Computed values

Pt2GeSi (space group Pmc21), (010) surface, 6.1 Å film by PET-OMat-S (machine-learned potential) → surface formation energy 1.44 J/m2
Fe2CoPd (space group P4/mmm), (110) surface, 3.9 Å film by DFT (LDA) → calculated electronic band gap 0.00 eV
Hf1 S1 Se1 (space group P3m1, no. 156), neutral Cu_i, 36-atom host supercell by PBE+D3(BJ) → largest displacement of a host atom 0.035 angstrom
(001) B1 NaF surface, t_film = 9.3 Å by SCAN → ionisation energy 7.23 eV
C54 TiSi2, Mn_Ti, (010)-oriented, in-plane biaxial strain of -3%, 1 of 12 sites doped by DFT-r2SCAN (remark: doubtful: the average over energy may be far from the value at the Fermi level itself, and can even change the other way) → density of states within about 0.4 eV of the Fermi energy 0.319 states/eV per atom
C2 Ta3 W1 (space group P3m1, no. 156) by DFT-PBEsol → density of states within about 0.4 eV of the Fermi energy 0.317 states/eV per atom
(001) Ag2 Sc1 surface (space group I4/mmm, no. 139), t_film = 9.0 Å by DFT-PBEsol → density of states within about 0.2 eV of the Fermi energy 0.948 states/eV per atom
Al10As2Sb3P5 (space group Pm) by PBE0 → calculated electronic band gap 2.09 eV